Calculated properties

r2SCAN predicts that orthorhombic BeGeN2 in Pna21 has a mass density of 4.93 g/cm³, a formation energy ΔE_cp relative to the most competing phases of -165 meV per atom and a cohesive energy (E_coh) of 5.05 eV atom⁻¹.